formula  case  functional  remark  result
otherwise uncovered silicon (001) surface with 2×1 periodicity  reaction H* + H* → H2(g) (recombinative desorption) at the two atoms of one dimer (Si-H and Ge-H), lateral cell area of 2.36 nm²  transition-state theory on HSE06-D3(BJ)//r²SCAN+rVV10  r2SCAN+rVV10 missed its lab check on barriers; a higher saddle may lie on the way; other bonds change too; the surface rearranged as it relaxed  common logarithm of the reaction rate constant over the barrier (s⁻¹) at T = 400 °C -1.2; common logarithm of the reaction rate constant over the barrier (s⁻¹) at T = 600 °C 2.2; common logarithm of the reaction rate constant over the barrier (s⁻¹) at T = 800 °C 4.3; common logarithm of the reaction rate constant over the barrier (s⁻¹) at T = 1000 °C 5.8
TMS-capped α-cristobalite SiO2(101) (2.4 OTMS/nm², 2.4 OH/nm²)  etch step (*O)Si(CH3)3 + HF(g) + HF(g) → *OH + HF(g) + SiF(CH3)3(g) (HF breaking the last Si-O back bond, with a second HF as the proton's relay), A = 1.63 nm² per surface cell  transition-state theory on RPBE//r²SCAN+rVV10  r2SCAN+rVV10 missed its lab check on barriers; a higher saddle may lie on the way  lg(k/s⁻¹) at 25 °C, reactant already adsorbed -11.6; lg(k/s⁻¹) at 250 °C, reactant already adsorbed -1.4
Si(111) with all top-layer Si atoms singly H-terminated  reaction Si-H* + Si2Cl6 → Si-Si(SiCl3)Cl2* + HCl (ligand exchange on a hydrogen-ended surface; SiCl3 = trichlorosilyl), lateral cell size 1.15 nm²  transition-state theory on HSE06-D3(BJ)//r²SCAN+rVV10  not checked against measurements  lg(k/s⁻¹) for passage over the barrier from the adsorbed state at 300 °C -7.7; lg(k/s⁻¹) for passage over the barrier from the adsorbed state at 400 °C -4.7
beta-Si3N4 (0001) surface, 6.0 NH2/nm² + 6.0 NH/nm²  reaction N-GaMe2* + NH3 → N-GaMe(NH2)* + CH4 (co-reactant's ligand exchange; following N-H* + GaMe3 → N-GaMe2* + CH4; the grafted Ga is bonded to one N and one NH2 of the surface), lateral cell area of 1.50 nm²  transition-state theory on r²SCAN+rVV10  this method missed its lab check on barriers  common logarithm of the rate constant in s⁻¹ for the adsorbed reactant to cross the barrier at 300 °C 1.0; common logarithm of the rate constant in s⁻¹ for the adsorbed reactant to cross the barrier at 400 °C 2.9
clean Si(001)-(2×1) with one subsurface Sb atom just below the reaction site  reaction SiH2Cl2(g) → SiHCl2* + H* (dissociative adsorption) at the two atoms of one dimer (bare Si and bare Si), lateral cell area of 2.36 nm²  transition-state theory on rev-vdW-DF2//r²SCAN+rVV10  r2SCAN+rVV10 missed its lab check on barriers  common logarithm of the rate constant in s⁻¹ for the adsorbed reactant to cross the barrier at 800 °C 10.8
GaN(10-10) with each topmost Ga capped by one OH and each topmost N by one H  etch step *Ga + *OH + HCl(g) → *Ga-Cl + H2O(g) (HCl turning OH into H2O), 0.99 nm² slab model  transition-state theory on HSE06-D3(BJ)//r²SCAN+rVV10  not checked against measurements; a higher saddle may lie on the way; the products lie above the transition state; the saddle covers only a later part of the step  log10(k/s⁻¹) for barrier crossing from the start of the reaction path at 25 °C 8.1; log10(k/s⁻¹) for barrier crossing from the start of the reaction path at 250 °C 10.1; log10(k/s⁻¹) for barrier crossing from the start of the reaction path at 600 °C 11.2
bare wurtzite ZnO(10-10)  etch step *OH + *OH → *O + H2O(g) (H2O forming from OH and a neighbouring OH; once the site has reacted with 2 HCl), 1.34 nm² cell  transition-state theory on ωB97M-V//r²SCAN+rVV10  not checked against measurements; the initial surface may have a lower form; the products lie above the transition state  log10(k [s⁻¹]) of the activated step at 25 °C -20.1; log10(k [s⁻¹]) of the activated step at 250 °C -5.8; log10(k [s⁻¹]) of the activated step at 600 °C 1.9
bare α-Al2O3(0001)  etch step *OH + *OH → *O + H2O(g) (H2O forming from OH and a neighbouring OH; once the site has reacted with 2 HCl), 1.37 nm² cell  transition-state theory on RPBE//r²SCAN+rVV10  not checked against measurements; the initial surface may have a lower form; the products lie above the transition state  log10(k [s⁻¹]) of the activated step at 25 °C -5.3; log10(k [s⁻¹]) of the activated step at 250 °C 2.9; log10(k [s⁻¹]) of the activated step at 600 °C 7.2
Ru(0001) clean surface  reaction SiH2* → SiH* + H* (further dissociation; following SiH4 → SiH3* + H* and then SiH3* → SiH2* + H*; the grafted Si is bonded to three Ru of the surface), lateral cell area of 1.01 nm²  transition-state theory on rev-vdW-DF2//r²SCAN+rVV10  not checked against measurements; a ligand had already left the adsorbed group, unlike in the equation; the saddle may be that of another motion; the starting fragment isn't quite the equation's  common logarithm of the reaction rate constant over the barrier (s⁻¹) at T = 100 °C 6.8; common logarithm of the reaction rate constant over the barrier (s⁻¹) at T = 200 °C 8.1; common logarithm of the reaction rate constant over the barrier (s⁻¹) at T = 300 °C 9.0; common logarithm of the reaction rate constant over the barrier (s⁻¹) at T = 400 °C 9.6
clean Si(001)-2×1, with one C atom in the nearest like top site that isn't bonded to the site  reaction Si2H6(g) → Si2H5* + H* (dissociative adsorption) at the two atoms of one dimer (bare Si and bare Si), 2.36 nm² cell  transition-state theory on HSE06-D3(BJ)//r²SCAN+rVV10  r2SCAN+rVV10 missed its lab check on barriers  common logarithm of the rate constant in s⁻¹ for the adsorbed reactant to cross the barrier at 1000 °C 11.4
clean AlAs (110)  reaction In (adatom) + Al (top layer) → In (top layer) + Al (adatom) (an adatom's exchange into the top layer), lateral cell area of 1.36 nm²  transition-state theory on rev-vdW-DF2//r²SCAN+rVV10  not checked against measurements  common logarithm of the reaction rate constant over the barrier (s⁻¹) at T = 400 °C 1.4; common logarithm of the reaction rate constant over the barrier (s⁻¹) at T = 550 °C 3.5; common logarithm of the reaction rate constant over the barrier (s⁻¹) at T = 700 °C 4.9
otherwise H-passivated Ge(001)-2×1 surface  reaction GeH3* → GeH* + H2(g) (elimination from an adsorbed fragment; the group's H leaves with one of its own H atoms) at the two atoms of one dimer (Ge-GeH3 and Ge-H), lateral cell area of 2.56 nm²  transition-state theory on RPBE//r²SCAN+rVV10  not checked against measurements; a higher saddle may lie on the way; the surface rearranged as it relaxed  common logarithm of the reaction rate constant over the barrier (s⁻¹) at T = 300 °C -0.7; common logarithm of the reaction rate constant over the barrier (s⁻¹) at T = 400 °C 1.4; common logarithm of the reaction rate constant over the barrier (s⁻¹) at T = 500 °C 2.9